compound	symmetry	system	theory	result
lanthanum(III) oxide	P6/mmm	with +2% equibiaxial strain applied parallel to (0001)	PBEsol	a-axis length 6.425 Å; lattice parameter c 3.233 Å
ordered GaP0.25As0.75	Pm	-	PBEsol	a-axis length 6.511 Å; unit cell dimension b 3.951 Å; lattice parameter c 6.841 Å; β angle of the conventional unit cell 90.00 deg
MnFePdSi	F-43m	substitutional Pt impurity at the Pd site (Pt_{Pd}), 25% Pt doping	PBEsol	a-axis length 5.816 Å; mean dopant-site bond length (CN = 8) 2.526 Å; volume change per atom 0.323 %
Pb5SnS3Se3	P1	substitutional P impurity at the S site (P_{S}) (next to 5 Pb and 1 Sn), substitution level 1/6	PBEsol	a-axis length 4.191 Å; unit cell dimension b 7.290 Å; lattice parameter c 11.19 Å; mean dopant-site bond length (CN = 6) 2.872 Å; volume change per atom -1.123 %